First-principles data

Calculations on a V_Al× center (site 1 of 4) in Al2 As1 Ga1 Sb2 (No. 1) (24-site supercell, all Δμ = 0 relative to the elemental phases) with r²SCAN (remark: doubtful: it includes the strain energy of another functional's geometry) yield a defect formation energy of 2.76 eV.
Calculations on a neutral Be-on-P antisite (site 3 of 3) in Li3AgBe4P4 (I4mm) (24-atom cell, from the pure elements) with GGA-PBE yield a defect formation energy of 2.62 eV.
With r²SCAN, we obtain for a neutral Si vacancy in diamond cubic Si (Fd-3m) (32-atom cell, from the pure elements) (remark: doubtful: it includes the strain energy of another functional's geometry) a defect formation energy of 3.85 eV. Measurements on Si (Fd-3m) find a vacancy formation energy of 3.6 eV (EPR).
Calculations on a V_S× center in a sheet of platinum sulfide PtS₂ (in-plane biaxial strain ε = +2%, 36-atom cell, S-rich limit) with GGA-PBEsol yield a defect formation energy of 2.20 eV.
With revPBE+D3(BJ), we obtain for a V_Se× center (site 1 of 3) in ordered CdSe₀.₇₅Te₀.₂₅ (No. 156) (32-site supercell, all Δμ = 0 relative to the elemental phases) (remark: doubtful: it includes the strain energy of another functional's geometry) a defect formation energy of 3.15 eV.
Calculations on a neutral B interstitial in Ga2BP3 (Cc) (36-atom cell, from the pure elements) with r²SCAN (remark: doubtful) yield a defect formation energy of 3.28 eV.
Calculations on a V_W× center (next to 3 S and 3 Se) in ordered WS₁.₅Se₀.₅ (No. 164) (36-site supercell, all Δμ = 0 relative to the elemental phases) with r²SCAN (remark: doubtful: it includes the strain energy of another functional's geometry) yield a defect formation energy of 5.41 eV.
Calculations on a neutral H interstitial in WGe2 (I4/mmm) (27-atom cell, Ge-rich) with SevenNet-l3i5 (machine-learned potential) yield a defect formation energy of 0.97 eV.
Calculations on a neutral B interstitial in Rh (Fm-3m) (27-atom cell, from the pure elements) with MACE-MPA-0 (machine-learned potential) yield a defect formation energy of -0.21 eV.
Calculations on a V_Zr× center in rock-salt ZrN (in the nitrogen-rich limit, using a cell of 32 atoms) with PET-OMAD-S (machine-learned potential) yield a defect formation energy of -0.31 eV.
Calculations on a V_N× center in rhombohedral BN (in the boron-rich limit, using a cell of 32 atoms) with SevenNet-0 (machine-learned potential) (remark: doubtful: it includes the strain energy of another functional's geometry) yield a defect formation energy of 4.17 eV.
With DFT-LDA, we obtain for an Al_Ga× center (site 3 of 3) in ordered Ga₁.₅Al₀.₅O₃ (No. 8) (30-site supercell, all Δμ = 0 relative to the elemental phases) (remark: doubtful: it includes the strain energy of another functional's geometry) a defect formation energy of -2.98 eV.